RPBE against the same structure gives CaCu$_4$P$_2$ in No. 166 (compare: structure) a relative energy ΔE$_{RPBE}$ with respect to the trial's reported lower-energy structure of 37 meV/atom.
RPBE against the same structure predicts that CaMg$_2$Bi$_2$ in No. 194 (compare: structure) has a relative energy ΔE$_{RPBE}$ with respect to the trial's reported lower-energy structure of 42 meV/atom.